We ran r2SCAN+U on rhombohedral double perovskite MnNiLa₂O₆ and found that its occupation n_3d per Mn atom is 4.8, its centroid of the occupied Mn 3d PDOS (E_VBM = 0) is -4.08 eV, its occupation n_2p per O atom is 4.9 and its centroid of the occupied O 2p PDOS (E_VBM = 0) is -2.71 eV.
We ran r2SCAN meta-GGA on HfMgBi₂O₆ [P2₁/c] and found that its occupation n_2p per O atom is 5.1 and its centroid of the occupied O 2p PDOS (E_VBM = 0) is -2.57 eV.